Simulation summary

crystal & space group & theory & ε$_{1}$ at 633 nm & optical dielectric constant (imaginary part, 633 nm) \\
\hline
MgCo$_{2}$Ga & #123 & r2SCAN & -2.3 & 22 \\